Q: What does HISS give for O on N's site near the interface of Al2O3 on GaN(0001) (3.5 Å into the GaN from interface 2, the N face, (000-1), of GaN against Al2O3, at a site bonded to 4 Ga) (remark: one site in one model; shallow levels aren't counted)?
A: The defect charge q stable over the whole GaN bandgap is 1 e.

Q: What does DLPNO-CCSD(T)/CBS//B3LYP-D4 plus ωB97M-V/SMD solvation give for rupture of the Si-B bond between SiF3 and BH3 in the monoanionic boron-doped silicon cluster by the HF2⁻ anion in water (3 added explicit waters, c(etchant) = 1 mol/L, along the associative path) (remark: this method missed its lab check; the change with temperature is unreliable; continuum solvation is poor at so high a charge)?
A: The common logarithm of the transition-state theory (TST) rate per bond per second in 1 molar etchant at 80 °C is -5.1.

Task: estimate the r2SCAN on HSE06 geometries result for the Ti-C pair (Ti_Hf–C_O) in hafnium zirconate (space group Pc) (polar orthorhombic phase, Hf and Zr in alternate (001) planes, charge +1, spin 1/2, on the O site with 2 Hf and 1 Zr at a mean 2.11 Å, about C1 symmetry, nucleus: C with 1 O at 1.38 Å, 1 Ti at 2.02 Å, 1 Hf at 2.29 Å and 2 Zr at 2.59 to 2.94 Å, part of the defect and with the most spin) (remark: this charge is never the stable one; in a test radical the isotropic part was over 25% off the all-electron value).
Answer: isotropic ¹³C hyperfine coupling constant 90.1 MHz and b(¹³C) (where A∥ = a + 2b) 56.4 MHz

Task: estimate the ωB97M-V//ωB97X-D3(BJ) result for gaseous S(NHMe) (name: (methylamido)sulfur) (remark: not checked against measurements).
Answer: adiabatic IE 8.11 eV

Q: What does DFT-r2SCAN give for Sn_Ga at the As core of the 90° Shockley partial dislocation in gallium monoarsenide (space group F-43m) (Burgers vector 1/6⟨112⟩, line along ⟨110⟩, glide plane (111), core structure: glide set, with the double-period reconstruction, one defect per 16.0 Å of line)?
A: The shortest interatomic distance to Sn at the core in charge state -1 is 2.57 Å, the Löwdin atomic charge of Sn at the dislocation core (defect charge state -1) is 0.46 e, the distance from the dislocation core center to the most stable site, q = -1 is 0.5 Å and the excess Voronoi volume of its most stable site in the clean dislocation core, for charge state -1 is 3.0 %.

Task: estimate the DFT-HSE06 result for interstitial hydrogen near the SiO2/Si(111) heterointerface (on the a-SiO2 side, 5.2 Å from interface 1, bonds to H: 1 at charge +1, 1 at charge -1) (remark: one site in one model; its rebonding leaves an atom further out short of a bond; the defect moves or rebonds away from this site; this method missed its lab check).
Answer: Fermi contact coupling of 29Si at the atom carrying the most spin, charge state 0 -261.9 MHz

Task: estimate the DFT-r2SCAN result for Si at the fcc Cu Σ13(431)[-111] STGB (substituted for Cu, areal solute concentration 3.07 atoms/nm²).
Answer: d_min(Si-Cu) 2.26 Å, q_Bader(Si solute) 0.21 e and additional expansion perpendicular to the boundary plane vs. the clean boundary 0.02 Å

Task: estimate the DFT-r2SCAN result for tungsten monocarbide (space group P-6m2) (structure type WC, shear plane (11-22), shear direction [11-2-3], other σij = 0).
Answer: length of the most stretched W–C bond at 17.5% shear strain 2.278 Å, length of the most stretched W–C bond at 21% shear strain 2.311 Å, length of the most stretched W–C bond at 24.5% shear strain 2.352 Å, length of the most stretched W–C bond at 28% shear strain 2.406 Å, length of the most stretched W–C bond at 29.8% shear strain 2.435 Å and length of the most stretched W–C bond at 31.5% shear strain 2.479 Å

Q: What does r2SCAN with HSE06 band edges give for a Si interstitial defect in magnesium zinc selenide (MgZn3Se4) (space group P-43m) (ordered structure, atoms exchanged with the bulk elements) (remark: a lower state may be missing; not checked against measurements)?
A: The formation energy with the Fermi level at midgap is 3.50 eV and the defect charge state q (EF at midgap) is 2 e.

Task: estimate the DFT-r2SCAN result for an O vacancy with added H near the interface of amorphous HfO2 on amorphous SiO2 (2.7 Å into the amorphous HfO2 from interface 1) (remark: one site in one model; includes a wider rearrangement of the stack; not checked against measurements).
Answer: binding energy Eb referenced to an isolated H atom, positive for a bound state, for the Fermi level at the conduction band minimum of amorphous HfO2 3.87 eV

Task: estimate the DD-PBE0 on HSE06 geometries result for the Al-Al pair (Al_Si–Al_Si) in 4H-carborundum (4H polytype, charge 0, spin 1, on the quasi-cubic site of Si and the quasi-cubic site of Si, about Cs symmetry, nucleus: Si with 4 C at 1.84 to 1.89 Å, 1.84 Å from the atom with the most spin) (remark: the ground state is unsure; probably depends on the cell's size).
Answer: atomic spin population (Voronoi partitioning) 0.007 electrons

Task: estimate the PBEsol on HSE06 geometries result for the S-Ca pair (S_O–Ca_Hf) in monoclinic hafnium(IV) oxide (space group P21/c) (charge -1, spin 1/2, on the O site with 3 Hf at a mean 2.08 Å, about C1 symmetry, nucleus: Ca with 6 O at 2.19 to 2.40 Å and 1 S at 2.90 Å, part of the defect, 2.9 Å from the atom with the most spin) (remark: this charge is never the stable one; the isotropic part lacks core polarization).
Answer: ⁴³Ca Fermi contact coupling -1.60 MHz and anisotropic ⁴³Ca hyperfine constant b (A∥ = a + 2b) -0.87 MHz

Task: estimate the optB88-vdW//rev-vdW-DF2 result for the reaction Ni(tmeda)Cl2* → NiCl2* + tmeda* on Al/Ni-terminated NiAl(110) precovered with 11.0 H per nm² (1.64 nm² cell, tmeda: tetramethylethylenediamine) (remark: the same calculation in rev-vdW-DF2 missed its lab check on clean surfaces' barriers; any barrier to entering the layer is left out; only an estimate, as no saddle converged).
Answer: apparent activation energy relative to the gas-phase reactant -1.40 eV

Task: estimate the PBEsol on r2SCAN geometries result for vacancy-mediated vanadium diffusion in intermetallic Ru2Al3 (space group I4/mmm) (substitutional on the Al site, paired with V_Al) (remark: the same calculation in r2SCAN missed its lab check).
Answer: activation energy for diffusion with a frozen-in vacancy concentration 0.89 eV

Task: estimate the PBEsol on r2SCAN geometries result for solute Pd atoms in trimolybdenum silicide (space group Pm-3n) (Δμi ≤ 0 and vacancy E_f ≥ 0 as the only bounds on the rich limits, no limits from other compounds) (remark: not checked against measurements).
Answer: equilibrium Ea for interstitial diffusion from the ground-state site, Mo-rich 7.20 eV and equilibrium Ea for interstitial diffusion from the ground-state site, Si-rich 6.34 eV

Task: estimate the HSE06-D3(BJ)//r2SCAN+rVV10 result for the reaction O-H* + AlCl3 → O-AlCl2* + HCl (first ligand exchange) on hydroxylated m-ZrO2(001) (7.5 bridging OH nm⁻²) (1.07 nm² simulation cell) (remark: r2SCAN+rVV10 missed its lab check on barriers; a higher saddle may lie on the way; a lower path may exist).
Answer: activation energy from the adsorbed state 0.99 eV, relative energy of the transition state (zero = separated reactants) -2.01 eV, backward barrier from an intermediate 1.07 eV and overall reaction barrier, maximum energy rise from any state to a subsequent state, including product desorption 0.99 eV

Q: What does vdW-DF2 give for SF6 adsorbed on bare Ni(111) (coverage 1.20 per nm², reacted: split into SF3 (on Ni) and 3 × F (on Ni), 3 S-F bonds opened) (remark: the same calculation in r2SCAN+rVV10 missed its lab check; other products may be lower)?
A: The ΔE_ads, reactive, from the gas phase (exothermic < 0) is -3.47 eV.

Q: What does DFT-r2SCAN give for a Zn atom (bonded to 4 O; 3.88 Å from the defect) at an O vacancy with one H 3.0 Å away (charge -1; as H on metal; the missing O was bonded to 1 In and 3 Zn; the metals nearest to the vacant site are Zn at 1.4 Å, Zn at 1.5 Å, In at 2.1 Å, Zn at 2.5 Å and Zn at 3.2 Å) in amorphous indium zinc oxide with an atomic In:Zn ratio of 1:3 (remark: not checked against measurements; a learned potential made the glass; it may ionize in a larger cell; metals trap two of the electrons, and in HSE06 such forms are almost never as stable as charge +1; without the cell's charged background, about 0.2 eV higher per unit of positive charge; with the core hole its sign may differ)?
A: The Zn 1s BE shift (initial state only) vs. mean Zn BE of the defect-free film is -0.01 eV and the Zn 1s binding energy shift in the initial-state approximation, relative to the same atom without the defect is -0.20 eV.

Task: estimate the HSE06 ΔSCF on r2SCAN geometries result for an O atom (neighbours In at 2.13 Å (which has 6 O), In at 2.19 Å (6 O), In at 2.25 Å (6 O), In at 2.28 Å (6 O)) in amorphous In2O3 (non-defective cell, melt-quench realization 7) (remark: not checked against measurements; a learned potential made the glass).
Answer: O 1s core-level binding energy shift relative to the O average in the defect-free film -0.32 eV

Q: What does DFT-HSE06 give for the In-C pair (In_Si–C_Si) in diamond cubic elemental silicon (space group Fd-3m) (M_tot = 1 μ_B at q = 0, M_tot = 0 μ_B at q = -1) (remark: depends on the cell's size; such energies were too low in their lab check)?
A: The Eem for electron capture at q = 0 (vertical, if radiative) is 0.98 eV and the Franck-Condon photoionization energy for hole release from charge 0 is 0.16 eV.

Task: estimate the rev-vdW-DF2 result for splitting of chemisorbed CH2CHCHCH2 into adsorbed CH2CHCHCH and a hydrogen adatom on Al-terminated Ni2Al3(10-11).
Answer: dTS(C-H), breaking bond 1.62 Å, magnitude of the imaginary frequency at the transition state in the rigid-slab approximation 1135 cm-1, total net Bader charge of the adsorbed species in the TS geometry -2.32 e and change in forward activation energy on including zero-point energy -0.24 eV

Q: What does DFT-r2SCAN give for the Mn-F pair (Mn_Ga–F_N) in wurtzite gallium mononitride (space group P63mc) (lowest-energy configuration for each charge state) (remark: not checked against measurements)?
A: The algebraically smallest eigenvalue of Pij, the elastic dipole tensor, in the +1 charge state with EF at the valence-band edge (positive if the crystal expands) is 8.0 eV, the median eigenvalue of Pij for q = +1 and EF = Ev (positive = lattice expansion) is 11.1 eV and the P1 in the +1 charge state for EF = Ev (elastic dipole principal values ordered P1 ≥ P2 ≥ P3, positive for dilatation of the crystal) is 11.7 eV.

Q: What does ωB97M-V/C-PCM//B3LYP-D4 give for the reaction Si(OH)3-SiF3 + OH⁻ (Si-Si cleavage, aqueous, Si cluster model) (3 added explicit waters, c(etchant) = 1 mol/L, along the associative path) (remark: this method missed its lab check)?
A: The Gibbs energy of the fourth transition state relative to the separated reactants (Si-O forms and 2 H transfers, 25 °C) is -8.6 kJ/mol and the ΔG(separated reactants → product complex) at 25 °C is -123.1 kJ/mol.

Q: What does harmonic transition-state theory on rev-vdW-DF2 give for the reaction CH3OH* → CH3O* + H* on Si-terminated ZrSi2(021) (axes c < a < b) (remark: this method missed its lab check on barriers)?
A: The log10 of the forward rate constant in s⁻¹ at 200 °C is 10.9, the log10 of the forward rate constant in s⁻¹ at 300 °C is 11.3, the log10 of the forward rate constant in s⁻¹ at 400 °C is 11.6, the log10 kb (s⁻¹ per site, unit coverages) at 300 °C is -2.3 and the log10 γ at 300 °C, γ = reaction probability per gas-surface collision is 0.0.

Q: What does ωB97M-V/SMD//B3LYP-D4 give for transition state 1 of the aqueous Si(OH)3-NHSiH3 + H3PO4 reaction (Si-N cleavage, silicon nitride cluster model) (6 further explicit waters, etchant at 1 mol/L, associative path; at this point: Si-O forms)?
A: The Si–N(leaving group) Wiberg bond index is 0.52, the IAO charge on the central Si atom is 1.86 e, the IAO atomic charge on the departing N atom is -0.95 e and the Wiberg bond index of the forming Si–O bond is 0.21.

Q: What does optB88-vdW//rev-vdW-DF2 give for the reaction AlH(CH3)2* → AlH(CH3)* + CH3* on Al/Ir-terminated IrAl(110) precovered with 2.9 PF3 per nm² (1.02 nm² cell) (remark: the same calculation in rev-vdW-DF2 missed its lab check on clean surfaces' barriers; a bond is so stretched that an adsorbate may be little more than its pieces; the layer rearranges into a higher form than its reference, and a lower one may exist)?
A: The transition-state energy relative to the adsorbed reactant is 0.46 eV and the reverse barrier height, Eb,rev, from products at infinite separation on the surface is 0.75 eV.

Task: estimate the r2SCAN+rVV10 result for the TiN/o-Hf0.5Zr0.5O2/TiN stack in short circuit ((001)-oriented Pca2_1 film, Ti-terminated (111) electrodes) (8 cation planes thick, ordered alloy, rock-salt TiN strained to fit the film, abrupt single-domain model, polarization counted from cubic fluorite, with V in place of all the outermost cations and 1/2 O added for each outermost cation at its top interface, polarized away from the top interface, at the interface that the polarization points away from) (remark: not checked against measurements; some inner layers became distorted; the film reconstructed here).
Answer: surface density of contacts between the film's O and the electrode's Ti 34.1 per nm², smallest interatomic separation between film-side O and electrode-side Ti 2.04 Å, mean interfacial bond length between film O and electrode Ti 2.09 Å, surface density of contacts between the film's V and the electrode's Ti 21.5 per nm², smallest interatomic separation between film-side V and electrode-side Ti 2.47 Å and mean interfacial bond length between film V and electrode Ti 3.15 Å

Task: estimate the RPBE//rev-vdW-DF2 result for surface step Mo(N(CH3)2)4(NH2)* → Mo(N(CH3)2)4* + NH2*, β-Mo2N(001), Mo/N termination.
Answer: transition-state energy relative to the adsorbed reactant 0.90 eV

Task: estimate the DD-r2SCAN result for Cr on Al's site in zinc-blende AlAs (space group F-43m) (net spin 3 μB at charge 0 and 4 μB at charge -1).
Answer: acceptor level (0/-1) above Ev 1.18 eV and acceptor level (0/-1) below Ec 1.17 eV

Q: What does HSE06 on r2SCAN geometries give for an O atom (bonded to 3 In and 2 Zn; 3.33 Å from the defect) at an O vacancy holding two H (charge 0; as two H on metals; the missing O was bonded to 3 In; nearest metals In at 1.9 Å, In at 2.3 Å, In at 2.4 Å, Zn at 3.2 Å and Zn at 3.3 Å) in amorphous indium zinc oxide with an atomic In:Zn ratio of 1:1 (remark: such values missed their lab check; a learned potential made the glass; includes a lasting rearrangement of the glass; the sign means little, as η is near 1)?
A: The NQCC C_Q for ¹⁷O is 0.81 MHz.

Q: What does r2SCAN + harmonic transition-state theory give for a Si dangling bond (Si₂Ge back-bonds) near the interface of SiO2 with Si0.5Ge0.5(001) strained to the Si lattice (0.8 Å into the Si0.5Ge0.5 from interface 2, total charge +1, reaction: Si-H + H on an anion → bare Si + H2) (remark: one path at one site in one model; only H's modes are counted; no tunnelling; the same calculation in HSE06 missed its lab check)?
A: The KIE (kH/kD) of the reverse reaction at 125 °C is 1.9 and the KIE (kH/kD) of the reverse reaction at 400 °C is 1.9.

Q: What does PBEsol on HSE06 geometries give for interstitial O (charge 0; 1.6 Å into the amorphous SiO2 from the interface; nearest its centre are O at 0.0 Å, O at 1.4 Å and Si at 1.7 Å) in a stack of a-SiO2 on a-InGaZnO4 (remark: atoms' shifts narrowly missed their lab check; one small model of the interface)?
A: The initial-state Zn 2p XPS shift produced by the defect at a single atomic site 3.7 Å from its center is 0.04 eV, the initial-state Si 2p XPS shift produced by the defect at a single atomic site 3.7 Å from its center is 0.06 eV and the initial-state O 1s XPS shift produced by the defect at a single atomic site 3.8 Å from its center is -0.05 eV.